First-principles data

r²SCAN+rVV10 shifted to the HSE06 gap gives Sr6AsP3 (space group P2_1/c) a calculated onset above band gap of 0.14 eV, an onset of direct absorption at 10 per μm of 2.35 eV, a direct absorption at 589 nm of 3.3 per μm and an efficiency of an ideal solar cell 0.5 μm thick by direct absorption of 26.0 %.
r²SCAN+rVV10 predicts that La8Si3Te4S (space group R-3m) has a unscreened plasma energy of free electrons of 2.89 eV, a least unscreened plasma energy over polarisations of 2.69 eV, a lowest plasmon of 0.78 eV, a width of clear window above plasmon of 0.00 eV, a sunlight absorbed by an opaque piece of 66 % and a daylight through a 10 nm film of 50 %.